Simulation summary

According to HSE06 with spin-orbit coupling, TlAgSn2Te2 [P3m1] has a calculated bandgap of 0.19 eV.
At the r2SCAN meta-GGA level, Ca$_{3}$TiOS$_{4}$ [P$\bar{1}$, triclinic] shows a magnetization M of 0.00 μB/atom.
According to r2SCAN meta-GGA, Cu$_{2}$ZrGeO$_{6}$ [P$\bar{1}$, triclinic] has a calculated minimum direct energy gap of 0.46 eV.
According to r2SCAN meta-GGA, Hf$_{2}$Co$_{3}$IrIn$_{2}$ [Pn$\bar{3}$m, cubic] has an enthalpy of formation of -0.42 eV per atom.
According to r2SCAN+rVV10, SrIr2O5 [Pbcm] (remark: the magnetic order is undecided) has a magnetization M of 0.15 μB/atom.
Experimentally, MnO (fcc, Fm-3m) has a Curie-Weiss temperature of -610 K. According to HSE06 fit to orders, manganese monoxide (MnO) [I$\bar{4}$m2, tetragonal] (transition: Néel) has a mean-field Néel temperature T_N from HSE06 energy mapping of 466 K, a θ$_{CW}$ (HSE06, fit to magnetic configurations) of -1264 K, a width of the magnon spectrum from mapping HSE06 energies of magnetic orders onto a spin model of 86 meV and a spin-wave speed c from a spin model fitted to HSE06 energies of magnetic orderings of 29.8 km s⁻¹.
At the r2SCAN+U level, CaTiP2O6 [P21] shows an enthalpy of formation of -2.79 eV per atom.
When LaFeO3 (Pnma) is measured, the Young's modulus is 213 GPa (ceramic). According to r2SCAN meta-GGA, lanthanum orthoferrite (LaFeO$_{3}$) [Cmcm, orthorhombic] has a modulus of rigidity of 46 GPa and a Young's modulus E of 122 GPa.
At the r2SCAN meta-GGA level, LaRhB [P4/nmm] shows a cell volume per atom of 20.2 Å³/atom.
According to r2SCAN meta-GGA, Na$_{3}$AgCd$_{2}$Bi$_{2}$O [Immm, orthorhombic] has a crystallographic density D$_{x}$ of 6.80 g/cm3, a formation energy ΔE$_{cp}$ relative to the most competing phases of 117 meV per atom, a cohesive energy per atom of 2.25 eV per atom and a D(E$_{F}$) of 0.06 per eV per atom.
According to r2SCAN+rVV10, Nb4Fe4CoSb4 [P-43m] has an enthalpy of formation of -0.13 eV per atom.
According to RPBE, Ir$_{2}$Zn$_{3}$Sn$_{5}$ [C2/c, monoclinic] (compare: mixture) has a volume calculated with the RPBE functional of 22.15 Å³/atom and a formation energy computed using the RPBE functional of -0.194 eV per atom.
At the r2SCAN meta-GGA level, Mn$_{2}$PbAs$_{2}$ [I4/mmm, tetragonal] shows a maximum atomic magnetic moment μ$_{max}$ of 3.86 μ_B, a J$_{s}$ of 0.00 T, a modulus of the electron spin polarization P(E$_{F}$) of 0.00 % and an energy of the lowest non-ferromagnetic order relative to the ferromagnetic state of -295 meV per magnetic atom.
At the r2SCAN meta-GGA level, W9C [P1] shows a formation energy ΔE$_{cp}$ relative to the most competing phases of 70 meV per atom, a cohesive energy per atom of 7.90 eV per atom and a D(E$_{F}$) of 0.34 per eV per atom.
According to r2SCAN meta-GGA, Ba3Ca4Gd3Lu3NiTe12 [R3] has a cell volume per atom of 33.6 Å³/atom.
At the r2SCAN+U level, Ba$_{2}$BiCoO$_{5}$ [P2$_{1}$, monoclinic] shows a crystallographic density D$_{x}$ of 6.81 g/cm3 and a formation energy ΔE$_{cp}$ relative to the most competing phases of 21 meV per atom.
At the r2SCAN meta-GGA level, Fe$_{2}$Ni$_{2}$Ir [P4/nmm, tetragonal] shows a cell volume per atom of 12.1 Å³/atom.
At the r2SCAN meta-GGA level, MgAu$_{3}$Al$_{5}$ [Imm2, orthorhombic] shows an orientationally averaged coefficient of linear thermal expansion α$_{L}$ at 300 K from fully quasiharmonic r²SCAN calculations of 12.1 10⁻⁶/K and an absolute ratio of negative- to positive-Grüneisen mode contributions to thermal expansion at 300 K, calculated with r²SCAN of 0.00 %.
According to r2SCAN+U, ZrV2O6 [C2/m] has a maximum atomic magnetic moment μ$_{max}$ of 0.78 μ_B, a J$_{s}$ of 0.00 T and an energy of the lowest non-ferromagnetic order relative to the ferromagnetic state of -18 meV per magnetic atom.
In experiments on Cr2O3 (R-3c), the formation enthalpy is -270 kcal/mol (298 K). According to DFT (PBEsol), chromium(III) oxide (Cr$_{2}$O$_{3}$) [R$\bar{3}$c, rhombohedral] has an enthalpy of formation of -2.01 eV per atom.
According to r2SCAN+rVV10, triclinic Au2MoCO6 [P-1] has a maximum atomic magnetic moment μ$_{max}$ of 0.57 μ_B, a J$_{s}$ of 0.00 T, a modulus of the electron spin polarization P(E$_{F}$) of 0.00 % and an energy of the lowest non-ferromagnetic order relative to the ferromagnetic state of -11 meV per magnetic atom.
According to r2SCAN meta-GGA, La$_{4}$Co$_{5}$Ru [C2/m, monoclinic] has a crystallographic density D$_{x}$ of 7.80 g/cm3, a formation energy ΔE$_{cp}$ relative to the most competing phases of 53 meV per atom, a cohesive energy per atom of 4.64 eV per atom and a D(E$_{F}$) of 0.61 per eV per atom.
At the r2SCAN+rVV10 level, germanium carbide (GeC) [C2/m, monoclinic] (remark: the magnetic order is undecided) shows a maximum atomic magnetic moment μ$_{max}$ of 0.23 μ_B, a J$_{s}$ of 0.00 T, a modulus of the electron spin polarization P(E$_{F}$) of 0.00 % and an energy of the lowest non-ferromagnetic order relative to the ferromagnetic state of -3 meV per magnetic atom.
At the r2SCAN+DMFT at 600 K with a fixed double counting, paramagnetic level, manganese disulfide (MnS$_{2}$) [Pa$\bar{3}$, cubic] (double counting: fixed, bands: r2scan, kelvin: 600) shows an energy gap from paramagnetic DMFT of 0.0 eV, a largest long-lived local moment of the paramagnet along a single axis from dynamical mean-field theory of 1.10 μ_B and a maximum DMFT instantaneous local moment √⟨m_z²⟩ of 1.79 μ_B.